First-principles data

crystal, system, method, remark, defect transition level (+1/0) above EV of Si0.75Ge0.25 [eV]
"H_i near the SiO2/Si0.75Ge0.25(110) interface, Si0.75Ge0.25 coherently strained to Si", "0.1 Å into the Si0.75Ge0.25 from interface 2, bonded to 2 Si at charge +1, bonded to 1 Si at charge -1", TASK, one site in one model; a metastable level in HSE06; its depth differs with its charge; the same calculation in HSE06 missed its lab check, 0.47